According to DFT-PBE, a sheet of Si3H (F substituted for the outermost H atoms) has an ionization potential (IP) of 6.63 eV.